Simulation summary

With DD-RSH-CAM, we obtain for a gadolinium-for-boron substitution (GdB) in zincblende boron arsenide (remark: this charge state isn't settled) a distance from the Gd atom to its nearest neighbour, As (charge +2) of 2.50 Å, a displacement of the Gd atom from the lattice site (charge +2) of 0.94 Å, a distance from the Gd atom to its nearest neighbour, As (charge +1) of 2.54 Å, a displacement of the Gd atom from the lattice site (charge +1) of 0.91 Å, a distance from the Gd atom to its nearest neighbour, As (charge 0) of 2.48 Å and a displacement of the Gd atom from the lattice site (charge 0) of 1.03 Å.